Formula; Space group; Theory; Result
CaCoIn6; P4/mmm; r2SCAN; "electrons per atom (filled shells, Co 3d) 8.0; band centre from the Fermi level (filled shells, Co 3d) -1.28 eV; electrons per atom (filled shells, In 5s) 1.1; band centre from the Fermi level (filled shells, In 5s) -5.67 eV; electrons per atom (filled shells, In 5p) 2.2; band centre from the Fermi level (filled shells, In 5p) -3.12 eV"
Na4PdP2S8; P-1; r2SCAN shifted to the HSE06 gap; "refractive index at 589 nm (at 35° from b) 2.11; refractive index at 589 nm (at 26° from a) 2.17; refractive index at 589 nm (at 44° from c) 2.45"